First-principles data

amorphous In-Zn-O with In:Zn = 1:1, O atom (bonded to 2 In and 2 Zn; 2.50 Å from the defect) at interstitial H (charge -1; as H on metal; nearest metals Zn at 1.6 Å, Zn at 1.6 Å, In at 2.9 Å, In at 2.9 Å and In at 3.2 Å); HSE06 on r2SCAN geometries (remark: such values missed their lab check; a learned potential made the glass; usually not the lowest form at this charge; includes a lasting rearrangement of the glass); ¹⁷O QCC (C_Q) 4.50 MHz
amorphous In-Zn-O with In:Zn = 1:2, O atom (bonded to 4 Zn; 2.81 Å from the defect) at an O vacancy (charge 0; the missing O was bonded to 3 In and 2 Zn; nearest metals Zn at 1.6 Å, In at 1.9 Å, In at 2.4 Å, Zn at 2.4 Å and In at 2.7 Å); r2SCAN (remark: such values missed their lab check; a learned potential made the glass; includes a lasting rearrangement of the glass); ¹⁷O QCC (C_Q) -3.07 MHz; η (EFG) 0.53